compound; symmetry; method; energy separation between the two highest valence bands [eV]
monoclinic Ba5As2O12S2; Pm; r2SCAN meta-GGA; 0.41
trigonal SrLi2Se2; P-3m1; r2SCAN meta-GGA; 0.00
CdZn2PBr3; Pm; r²SCAN+rVV10; 0.25
rhombohedral In4TlI5; R-3m; r²SCAN+rVV10; 0.33
cubic IrK2CsH6; Fm-3m; r2SCAN meta-GGA; 0.00
tetragonal Bi4CsF13; I-4; r2SCAN meta-GGA; 0.09
monoclinic TlN2H6Br; C2/c; r²SCAN+rVV10; 0.00
orthorhombic Ga2Na2SiS6; Fdd2; r2SCAN meta-GGA; 0.09
PbB2O3F2; P31m; r2SCAN meta-GGA; 0.31
orthorhombic InBaNaS3; Cmcm; r²SCAN+rVV10; 0.00
Nd2WO6; C2/c; r2SCAN meta-GGA; 0.24
CuScSe2; P21/c; r2SCAN meta-GGA; 0.00
trigonal KCdZn2B2O6F; P-31c; r2SCAN meta-GGA; 0.00
monoclinic C13H21NO4S; C2; r²SCAN+rVV10; 0.00
monoclinic Bi2Sr2O2Te3; C2/m; r²SCAN+rVV10; 0.67
monoclinic Rb6H2ICl3; C2/m; r²SCAN+rVV10; 0.00
rhombohedral ordered Ba0.5Sr0.5BeCl4; R-3; r²SCAN+rVV10; 0.00
orthorhombic AgCs2Sb; Cmcm; r²SCAN+rVV10; 0.21
monoclinic TlKSiS3; C2/m; r²SCAN+rVV10; 0.22
cubic Cs2SiCl6; Fm-3m; r²SCAN+rVV10; 0.00
(SF3)(BF4); Pnma; r²SCAN+rVV10; 0.00
monoclinic lanthanum hafnate; P21; r2SCAN meta-GGA; 0.00
triclinic C17H13BrN4O2S; P-1; r²SCAN+rVV10; 0.01
monoclinic NaK2BAs2; C2/m; r²SCAN+rVV10; 0.11
monoclinic C12H12N2O4; Cc; r²SCAN+rVV10; 0.00
C12H9BrClN3O4; P-1; r²SCAN+rVV10; 0.00
rhombohedral PtLi8O6; R-3; r2SCAN meta-GGA; 0.16
trigonal barium zinc niobate; P-3m1; r2SCAN meta-GGA; 0.00
Sr2SnS4; P21/c; r²SCAN+rVV10; 0.00
triclinic C28H22N2Nd2O18; P-1; r²SCAN+rVV10; 0.15
K3AlSb2; Ibam; r²SCAN+rVV10; 0.15
rhombohedral Li2SeCl6; R-3; r²SCAN+rVV10; 0.34